Calculated properties

Compound	Functional	Remark	κ_total at 300 K [W/mK]	Thermal conductivity due to electrons at 300 K [W/mK]	Lattice component of the thermal conductivity at 300 K [W/mK]
Zr₅₇Ir₂₆Ta₁₇ metallic glass	DFT (r2SCAN)	a learned potential made the glass; this method failed its lab check	5.01	4.54	0.47